According to rev-vdW-DF2, the conversion of Al(N(CH<sub>3</sub>)<sub>2</sub>)Cl<sub>2</sub>(ad) to Al(N(CH<sub>3</sub>)<sub>2</sub>)Cl(ad) + Cl(ad) on the mixed Al/Ru termination of RuAl(110) (remark: this method missed its lab check) has an activation energy from the adsorbed reactant of 0.18 eV and a transition-state energy relative to the gas-phase reactant of -2.47 eV.
According to optB88-vdW//rev-vdW-DF2, the reaction TiCpCl3* → TiCl3* + (Cp)* on Al-terminated γ-TiAl(110) precovered with 6.6 H per nm² (slab cell with a surface area of 1.37 nm²) (remark: the same calculation in rev-vdW-DF2 missed its lab check on clean surfaces' barriers; the layer rearranges into a lower form than its reference; counts from the reactant's rearranged layer; the top may be too high, as its layer is in a higher form than the reactant's; DFT didn't follow the whole path) has an activation energy from the adsorbed reactant of 1.07 eV.
According to RPBE//rev-vdW-DF2, the reaction SiH(CH3)3* → SiH(CH3)2* + CH3* on Ir(111) precovered with 2.5 Me-amd per nm² (1.61 nm² cell, Me-amd: N,N'-dimethylacetamidinate) (remark: the reactant is unbound in this method, so this means little) has an activation energy from the adsorbed reactant of 2.88 eV.
At the r2SCAN+rVV10//rev-vdW-DF2 level, the reaction Zr(CH3O)(MeCp)* → Zr(CH3O)* + (MeCp)* on Si-terminated ZrSi2(021) (axes c < a < b) (remark: the same calculation in rev-vdW-DF2 missed its lab check; close to its periodic image, so may depend on the cell's size; the barrier may be too low, as DFT didn't follow the whole path; a much lower path may exist) shows an activation energy from the adsorbed reactant of 2.08 eV.
According to r2SCAN+rVV10//rev-vdW-DF2, the reaction RuCp2* → Ru(Cp)* + (Cp)* on Ru(0001) precovered with 7.5 CO per nm² (1.59 nm² cell) (remark: the same calculation in rev-vdW-DF2 missed its lab check on clean surfaces' barriers; DFT didn't follow the whole path) has an activation energy from the adsorbed reactant of 1.18 eV.
At the RPBE//rev-vdW-DF2 level, the reaction Cu(hfac)(cod)* → Cu(hfac)* + cod* on Al-terminated θ-CuAl2(001) precovered with 3.8 C2H5 per nm² (1.83 nm² cell, cod: 1,5-cyclooctadiene, hfac: hexafluoroacetylacetonate) (remark: the layer rearranges into a higher form than its reference, and a lower one may exist; an adsorbed state may be short-lived; it may split as it lands; the surface itself rearranges; further bonds break past the saddle; the reactant is unbound in this method, so this means little) shows an activation energy from the adsorbed reactant of 0.41 eV.
According to RPBE//rev-vdW-DF2, the reaction Rh(acac)3* → Rh(CH<sub>3</sub>C(O)CHC(CH<sub>2</sub>)O)(acac)2* + H* on Rh(211) precovered with 5.6 CO per nm² (1.78 nm² cell, acac: acetylacetonate) (remark: the reactant is unbound in this method, so this means little) has an activation energy from the adsorbed reactant of 0.49 eV.
According to RPBE//rev-vdW-DF2, SiH<sub>3</sub>N(CH<sub>3</sub>)<sub>2</sub>* → SiH<sub>2</sub>N(CH<sub>3</sub>)<sub>2</sub>* + H* on Cl-precovered, Si-terminated tetragonal WSi<sub>2</sub>(112) (8.0 Cl/nm²) (slab cell with a surface area of 1.24 nm²) (remark: the surface itself rearranges; the layer has a lower arrangement that the search missed; may include a further rebuilding of the surface; the reactant is unbound in this method, so this means little) has an activation energy from the adsorbed reactant of 2.30 eV.
At the r2SCAN+rVV10//rev-vdW-DF2 level, the reaction Ta(CH3OH)(CH3O)(NH2)* → Ta(CH3O)(NH2)* + CH3OH* on N-terminated ε-TaN(10-11) (remark: the same calculation in rev-vdW-DF2 missed its lab check) shows an activation energy from the adsorbed reactant of 0.73 eV.
At the r2SCAN+rVV10//rev-vdW-DF2 level, the reaction Al(CH3)Cl2* → AlCl2* + CH3* on Al/Cu-terminated η2-CuAl(001) (axes b < c < a) (remark: the same calculation in rev-vdW-DF2 missed its lab check) shows an activation energy from the adsorbed reactant of 0.74 eV and a transition-state energy relative to the gas-phase reactant of -1.49 eV.
At the RPBE//rev-vdW-DF2 level, the reaction cyclo[CCCHCHCH]* → CCHCHCHC* on Al-terminated D023-ZrAl3(110) shows an activation energy from the adsorbed reactant of 0.95 eV.
According to optB88-vdW//rev-vdW-DF2, the reaction [CH3][N]1[Si]2[N]([CH3])[C]12[CH3]* → cyclo[C(CH3)(NCH3)N(CH3)Si]* on Co(0001) (remark: the same calculation in rev-vdW-DF2 missed its lab check; further bonds break past the saddle; the top lies below the separated reactants or products) has an activation energy from the adsorbed reactant of 0.52 eV.
At the RPBE//rev-vdW-DF2 level, the reaction Si3H8* → SiH3SiH2SiH2* + H* on Si-terminated PtSi(011) (axes b < a < c) precovered with 3.8 CH2CHCH2 per nm² (slab cell with a surface area of 1.58 nm²) (remark: the saddle has no imaginary mode on a rigid slab; the reactant is unbound in this method, so this means little) shows an activation energy from the adsorbed reactant of 1.44 eV.
According to rev-vdW-DF2, HCOOH(ads) → CHOH(ads) + O(ads) on Mo(321) at a CO precoverage of 9.0 nm⁻² (slab cell with a surface area of 1.11 nm²) (remark: this method missed its lab check on clean surfaces' barriers; the surface itself rearranges; the layer has a lower arrangement that the search missed; the barrier may be too high, as the path starts above the reactants' lowest state; the layer rearranges into a higher form than its reference, and a lower one may exist; the search may have missed a lower arrangement of the layer) has an activation energy from the adsorbed reactant of 0.59 eV.
At the rev-vdW-DF2 level, dissociation of adsorbed SiHCl<sub>3</sub> into SiHCl<sub>2</sub>* and Cl* on the Ni/Si-terminated (111) surface of NiSi at a Cp precoverage of 1.9 nm⁻² (slab cell with a surface area of 1.54 nm²) (remark: this method missed its lab check on clean surfaces' barriers; the surface itself rearranges; the layer rearranges into a higher form than its reference, and a lower one may exist; a lower path, on which other bonds change too, may exist; the saddle is mainly another motion than the bond's breaking) shows an activation energy from the adsorbed reactant of 1.00 eV, a reverse activation energy relative to the separately adsorbed products of 2.61 eV and a transition-state energy relative to the gas-phase reactant of 0.51 eV.
At the optB88-vdW//rev-vdW-DF2 level, the reaction SiH2I2* → SiHI2* + H* on Si-terminated CoSi2(111) precovered with 2.7 Me-amd per nm² (1.49 nm² cell, Me-amd: N,N'-dimethylacetamidinate) (remark: the same calculation in rev-vdW-DF2 missed its lab check on clean surfaces' barriers; the layer has a lower arrangement that the search missed; the barrier may be too low, as DFT didn't follow the whole path) shows an activation energy from the adsorbed reactant of 0.50 eV and a transition-state energy relative to the gas-phase reactant of -0.38 eV.
At the RPBE//rev-vdW-DF2 level, the Si<sub>2</sub>Cl<sub>6</sub>* → 2 SiCl<sub>3</sub>* step on TiSi<sub>2</sub>(111) (C54 phase, Si-terminated) at a precoverage of 1.7 C<sub>6</sub>H<sub>6</sub> per nm² (slab cell with a surface area of 1.82 nm²) (remark: only an estimate, as no saddle converged; the reactant is unbound in this method, so this means little) shows an activation energy from the adsorbed reactant of 1.26 eV.
According to optB88-vdW//rev-vdW-DF2, the transfer of CH<sub>3</sub>C(CH<sub>2</sub>)CH<sub>3</sub> from adsorbed Ni(CH<sub>3</sub>C(CH<sub>2</sub>)CH<sub>3</sub>) onto the Al-terminated NiAl(100) surface leaving Ni as an adatom (remark: the same calculation in rev-vdW-DF2 missed its lab check; the barrier may be too low, as DFT didn't follow the whole path) has an activation energy from the adsorbed reactant of 0.75 eV.
At the optB88-vdW//rev-vdW-DF2 level, the elementary step SiI<sub>3</sub>N(CH<sub>3</sub>)<sub>2</sub>* → SiI<sub>2</sub>N(CH<sub>3</sub>)<sub>2</sub>* + I* at the Si/Ti-terminated (0001) surface of Ti<sub>5</sub>Si<sub>3</sub> (remark: the same calculation in rev-vdW-DF2 missed its lab check; the program warned about an electronic state; it probably has a faster way to split; the saddle is mainly another motion than the bond's breaking) shows an activation energy from the adsorbed reactant of 0.05 eV and a transition-state energy relative to the gas-phase reactant of -1.99 eV.
At the RPBE//rev-vdW-DF2 level, the reaction Ru(CO)4* → Ru(CO)3* + CO* on Ru/Si-terminated CsCl-type RuSi(110) precovered with 4.1 I per nm² (slab cell with a surface area of 0.97 nm²) (remark: the saddle has no imaginary mode on a rigid slab; the saddle is mainly another motion than the bond's breaking) shows an activation energy from the adsorbed reactant of 0.24 eV and a transition-state energy relative to the gas-phase reactant of 0.16 eV.
According to RPBE//rev-vdW-DF2, Co(CO)(NO)* ⟶ Co(NO)* + CO* on Al/Co-terminated CoAl(110) with an O areal density of 11.0 atoms per nm² (slab cell with a surface area of 0.91 nm²) (remark: the surface itself rearranges; the program warned about an electronic state) has an activation energy from the adsorbed reactant of 0.34 eV.
At the rev-vdW-DF2 level, the dissociation of adsorbed SiH<sub>3</sub>N(CH<sub>3</sub>)<sub>2</sub> into adsorbed N(CH<sub>3</sub>)<sub>2</sub> and SiH<sub>3</sub> on the Co/Si-terminated CoSi(100) surface bearing 3.4 CH<sub>2</sub>CHCH<sub>2</sub> per nm² (slab cell with a surface area of 1.17 nm²) (remark: this method missed its lab check on clean surfaces' barriers; an adsorbed state may be short-lived; it may split as it lands; the layer rearranges into a higher form than its reference, and a lower one may exist; only an estimate, as no saddle converged) shows an activation energy from the adsorbed reactant of 1.47 eV.
At the RPBE//rev-vdW-DF2 level, the reaction Ti(N(CH3)2)2Cl2* → Ti(N(CH3)2)Cl2* + N(CH3)2* on Al-terminated Al3Ti(110) precovered with 2.9 N(CH3)2 per nm² (slab cell with a surface area of 1.4 nm²) (remark: the layer rearranges into a higher form than its reference, and a lower one may exist; the reactant is unbound in this method, so this means little) shows an activation energy from the adsorbed reactant of 1.15 eV.
According to r2SCAN+rVV10//rev-vdW-DF2, CHNH<sub>2</sub>* → NH<sub>2</sub>* + CH* on Al-terminated Ni<sub>2</sub>Al<sub>3</sub>(10-11) (remark: the same calculation in rev-vdW-DF2 missed its lab check) has an activation energy from the adsorbed reactant of 0.79 eV.